First-principles data

compound, space group, theory, result
Y₃Cu₄Ge₄, "Immm, no. 71", DFT-PBEsol, net magnetic moment μ 0.00 μB/atom
Cs₂AgBiCl₆ double perovskite, "Fm3̄m, no. 225", G₀W₀@r2SCAN, "calculated minimum direct gap minus fundamental gap from G0W0, excluding exciton binding 1.11 eV"
Mg₃Ru₂Ge, "Fd3̄m, no. 227", DFT (r2SCAN), ΔH_f -0.18 eV per atom
SrHgPb, "P6₃mc, no. 186", DFT (r2SCAN), ρ 8.99 g/cm³; energy above the convex hull of competing phases -42 meV/atom; crystal binding energy relative to isolated atoms 2.28 eV per atom; density of states at the Fermi level 0.12 per eV per atom
antifluorite Rb₂O, "Fm3̄m, no. 225", DFT (r2SCAN), net magnetic moment μ 0.00 μB/atom
TiTa₆W, "R3m, no. 160", PBEsol with the coupling to phonons, Sommerfeld coefficient 45.10 mJ/(mol K²)
CoRu₂Ga₃Ge₂, "C2, no. 5", "the learned potential PET-OMATPES, at its own relaxed structure and not DFT's", "MLIP-relaxed volume 14.58 Å3/atom; ML-potential energy of formation for structures optimised with the same potential -0.241 eV per atom; ML-potential decomposition energy (negative if stable, all structures relaxed with the same potential) 83 meV/atom"
Th₂Se, "P6₃/mmc, no. 194", DFT-PBE, ρ 9.77 g/cm³; energy above the convex hull of competing phases 280 meV/atom; crystal binding energy relative to isolated atoms 5.81 eV per atom; density of states at the Fermi level 1.47 per eV per atom
NaZn₄As₃, "R3̄m, no. 166", DFT (r2SCAN), electronic dielectric constant 12.05; frequency of the softest optical mode at the Brillouin-zone center 37 cm-1; max. Gamma-point phonon frequency (incl. LO/TO splitting) 255 cm-1
TlSbS₄, "P4/nbm, no. 125", rev-vdW-DF2, net magnetic moment μ 0.00 μB/atom
NaTcO₃, "Pm3̄m, no. 221", DFT-PBEsol, ΔH_f -1.68 eV per atom
Ca₂WH₇, "C2/m, no. 12", DFT (r2SCAN), maximum on-site magnetic moment 0.24 μB; J_s 0.11 T